DFT results

Ti5ZnBi2 (I4/mcm) | r²SCAN | shear modulus: 60.6 GPa | Young's modulus: 152 GPa | Poisson ratio: 0.25 | density: 8.07 g/cm³ | hydrostatic bulk modulus: 101 GPa | universal anisotropy index: 0.06
tetragonal SrScAu intermetallic (P4/nmm, No. 129) | r²SCAN | shear modulus: 14.6 GPa | Young's modulus: 39.5 GPa | Poisson ratio: 0.35 | density: 6.38 g/cm³ | hydrostatic bulk modulus: 44.2 GPa | universal anisotropy index: 0.07
hexagonal hafnium zirconium gallium antimonide (Hf₃Zr₃GaSb₂) (P-62m, No. 189) | r²SCAN | shear modulus: 67.3 GPa | Young's modulus: 171 GPa | Poisson ratio: 0.27 | density: 9.62 g/cm³ | hydrostatic bulk modulus: 122 GPa | universal anisotropy index: 0.16
fluorite-type ScH₂ | r²SCAN | shear modulus: 73.3 GPa | Young's modulus: 177 GPa | Poisson ratio: 0.21 | density: 2.89 g/cm³ | hydrostatic bulk modulus: 101 GPa | universal anisotropy index: 0.20 [experimental value: density 2.851 g/cm³ (CaF2 type, 298 K), bulk modulus 114 GPa]
MnRhBi3 (Cmmm) | r2SCAN+rVV10 | shear modulus: 12.5 GPa | Young's modulus: 34.4 GPa | Poisson ratio: 0.38 | density: 10.4 g/cm³ | hydrostatic bulk modulus: 41.0 GPa | universal anisotropy index: 3.0
triclinic calcium cobalt aluminum oxide (Ca₂CoAlO₅) (P1, No. 1) | r2SCAN+U | shear modulus: 68.8 GPa | Young's modulus: 177 GPa | Poisson ratio: 0.29 | density: 3.86 g/cm³ | hydrostatic bulk modulus: 138 GPa | universal anisotropy index: 0.12
hexagonal SrFe₂Al₉ intermetallic (P6/mmm, No. 191) | r²SCAN | shear modulus: 51.7 GPa | Young's modulus: 128 GPa | Poisson ratio: 0.24 | density: 3.46 g/cm³ | hydrostatic bulk modulus: 80.9 GPa | universal anisotropy index: 0.51
tetragonal La₅Cu₂Zn intermetallic (I4/mcm, No. 140) | r²SCAN | shear modulus: 14.3 GPa | Young's modulus: 38.2 GPa | Poisson ratio: 0.34 | density: 6.63 g/cm³ | hydrostatic bulk modulus: 38.8 GPa | universal anisotropy index: 0.18